Calculated properties

When MoOI3* on Si-terminated Mo5Si3(110) is calculated with detailed balance with unit sticking on optB88-vdW//rev-vdW-DF2 (remark: the same calculation in rev-vdW-DF2 missed its lab check on binding energies), the log10 of the rate constant for desorption in s⁻¹ at 200 °C is -21.3, the log10 of the rate constant for desorption in s⁻¹ at 300 °C is -14.2 and the log10 of the rate constant for desorption in s⁻¹ at 400 °C is -9.1. When CH3NC(CH3)NCH2 on the Ni/Si-terminated NiSi(010) surface (b < a < c setting) is calculated with detailed balance with unit sticking on RPBE//rev-vdW-DF2 (remark: the same calculation in rev-vdW-DF2 missed its lab check on binding energies), the log10 of the rate constant for desorption in s⁻¹ at 200 °C is -4.6, the log10 of the rate constant for desorption in s⁻¹ at 300 °C is -0.4 and the log10 of the rate constant for desorption in s⁻¹ at 400 °C is 2.6. We ran detailed balance with unit sticking on rev-vdW-DF2 on Al(CH3)Cl2 adsorbed on Al/Ru-terminated RuAl(110) (remark: this method missed its lab check on binding energies) and found that its log10 of the rate constant for desorption in s⁻¹ at 200 °C is -4.7, its log10 of the rate constant for desorption in s⁻¹ at 300 °C is -1.0 and its log10 of the rate constant for desorption in s⁻¹ at 400 °C is 1.7. When Al(iPr-amd)(C2H5)2 adsorbed on Al/Cu-terminated η2-CuAl(001) (axes b < c < a) (iPr-amd: N,N'-diisopropylacetamidinate) is calculated with detailed balance with unit sticking on optB88-vdW//rev-vdW-DF2 (remark: the same calculation in rev-vdW-DF2 missed its lab check on binding energies; some starts fell apart, so it may be short-lived), the log10 of the rate constant for desorption in s⁻¹ at 200 °C is 6.9, the log10 of the rate constant for desorption in s⁻¹ at 300 °C is 9.6 and the log10 of the rate constant for desorption in s⁻¹ at 400 °C is 11.5. We ran detailed balance with unit sticking on RPBE//rev-vdW-DF2 on CH3 on aluminum-terminated D0₂₃-structured ZrAl3(110) (remark: the same calculation in rev-vdW-DF2 missed its lab check on binding energies) and found that its log10 of the rate constant for desorption in s⁻¹ at 200 °C is -3.0, its log10 of the rate constant for desorption in s⁻¹ at 300 °C is 0.2 and its log10 of the rate constant for desorption in s⁻¹ at 400 °C is 2.4. We ran detailed balance with unit sticking on r²SCAN+rVV10//rev-vdW-DF2 on the CH3Br/W(110) adsorption system (remark: the same calculation in rev-vdW-DF2 missed its lab check on binding energies) and found that its log10 of the rate constant for desorption in s⁻¹ at 200 °C is 5.1, its log10 of the rate constant for desorption in s⁻¹ at 300 °C is 6.8 and its log10 of the rate constant for desorption in s⁻¹ at 400 °C is 8.0. When Mo(PF3)6 on Si-terminated hexagonal MoSi2(10-11) is calculated with detailed balance with unit sticking on optB88-vdW//rev-vdW-DF2 (remark: the same calculation in rev-vdW-DF2 missed its lab check on binding energies), the log10 of the rate constant for desorption in s⁻¹ at 200 °C is 10.8, the log10 of the rate constant for desorption in s⁻¹ at 300 °C is 11.9 and the log10 of the rate constant for desorption in s⁻¹ at 400 °C is 12.7. We ran detailed balance with unit sticking on optB88-vdW//rev-vdW-DF2 on AlH3(N(CH3)3) adsorbed at the Al-terminated (10-11) face of Ni2Al3 (remark: the same calculation in rev-vdW-DF2 missed its lab check on binding energies) and found that its log10 of the rate constant for desorption in s⁻¹ at 200 °C is -2.7, its log10 of the rate constant for desorption in s⁻¹ at 300 °C is 0.9 and its log10 of the rate constant for desorption in s⁻¹ at 400 °C is 3.4. When the SiHCl3/Rh(100) adsorption system is calculated with detailed balance with unit sticking on optB88-vdW//rev-vdW-DF2 (remark: the same calculation in rev-vdW-DF2 missed its lab check on binding energies; some starts fell apart, so it may be short-lived), the log10 of the rate constant for desorption in s⁻¹ at 200 °C is 9.1, the log10 of the rate constant for desorption in s⁻¹ at 300 °C is 10.2 and the log10 of the rate constant for desorption in s⁻¹ at 400 °C is 10.9. We ran detailed balance with unit sticking on rev-vdW-DF2 on Al(N(CH3)2)2(Me-amd) on Al/Ir-terminated IrAl(110) (Me-amd: N,N'-dimethylacetamidinate) (remark: this method missed its lab check on binding energies) and found that its log10 of the rate constant for desorption in s⁻¹ at 300 °C is -0.8 and its log10 of the rate constant for desorption in s⁻¹ at 400 °C is 2.7. We ran detailed balance with unit sticking on optB88-vdW//rev-vdW-DF2 on Ru(chd)(CO)3 adsorbed on Ru(10-15) (chd: 1,3-cyclohexadiene) (remark: the same calculation in rev-vdW-DF2 missed its lab check on binding energies; some starts fell apart, so it may be short-lived) and found that its log10 of the rate constant for desorption in s⁻¹ at 200 °C is -26.3, its log10 of the rate constant for desorption in s⁻¹ at 300 °C is -18.3 and its log10 of the rate constant for desorption in s⁻¹ at 400 °C is -12.7. We ran detailed balance with unit sticking on rev-vdW-DF2 on cyclo-C(CH2CH3)(SiI3)CHCHCHCH/CoSi2(110) (Co/Si termination) (remark: this method missed its lab check on binding energies) and found that its log10 of the rate constant for desorption in s⁻¹ at 200 °C is 6.2, its log10 of the rate constant for desorption in s⁻¹ at 300 °C is 8.3 and its log10 of the rate constant for desorption in s⁻¹ at 400 °C is 9.7. We ran detailed balance with unit sticking on rev-vdW-DF2 on AlCl3 adsorbed on Al-terminated NiAl(100) (remark: this method missed its lab check on binding energies) and found that its log10 of the rate constant for desorption in s⁻¹ at 200 °C is -12.0, its log10 of the rate constant for desorption in s⁻¹ at 300 °C is -7.1 and its log10 of the rate constant for desorption in s⁻¹ at 400 °C is -3.7. We ran detailed balance with unit sticking on optB88-vdW//rev-vdW-DF2 on HfF3 on the mixed hafnium/nitrogen-terminated HfN (100) surface (remark: the same calculation in rev-vdW-DF2 missed its lab check on binding energies) and found that its log10 of the rate constant for desorption in s⁻¹ at 200 °C is -21.6, its log10 of the rate constant for desorption in s⁻¹ at 300 °C is -14.8 and its log10 of the rate constant for desorption in s⁻¹ at 400 °C is -10.0.